According to rev-vdW-DF2, NbWSe4 in P-6m2 (+3.6% biaxial strain in the (0001) plane) has an electronic density of states near the Fermi level (within about 0.2 eV) of 0.514 states/eV per atom, an E(ε) − E(0) of 33.07 meV/atom and a mean biaxial stress (tension positive) of 6.377 GPa.